Computed values

* Zr2Sb2O7 in Cc: r2SCAN meta-GGA formation energy per atom -2.6 eV per atom
* Ti7V17O56 in P-1: r2SCAN+U formation energy per atom -2.6 eV per atom
* Ba3Sc2N4 in Pnna: r2SCAN meta-GGA formation energy per atom -1.2 eV per atom
* CaHf5Sn3 in I4/mmm, no spin: r2SCAN meta-GGA formation energy per atom -0.3 eV per atom
* Co2ZnSi in P4/mmm: r2SCAN meta-GGA formation energy per atom -0.3 eV per atom
* Sr2Sb in I4/mmm: r2SCAN+rVV10 formation energy per atom -1.1 eV per atom
* CmCoAl in Imma: r2SCAN meta-GGA formation energy per atom -0.3 eV per atom
* NiRuCuZn3 in Amm2: r2SCAN meta-GGA formation energy per atom -0.1 eV per atom